Q: What does PET-OMat-S (machine-learned potential) give for the neutral v_V defect (site 2 of 4) in Ta3TiV8 (space group P3m1) (36-atom simulation cell, with respect to the elemental phases)?
A: The defect formation energy is 2.25 eV.

Task: estimate the r²SCAN result for the Tl_Al defect in Ag2AlPd3 (space group C2/m) (1 out of 6).
Answer: a-axis length 4.228 Å, lattice parameter b 12.67 Å, c lattice constant 7.021 Å, ⟨dNN⟩ (dopant site, 12-fold coordination) 2.844 Å and volume change per atom 1.712 %

Task: estimate the r²SCAN result for CaMg2S3 (space group Immm).
Answer: conduction-band effective mass 0.46 m0

Task: estimate the HSE result for CuGa2InO4(11-20) (space group P-6m2) (4.5 Å thin film).
Answer: EA 4.04 eV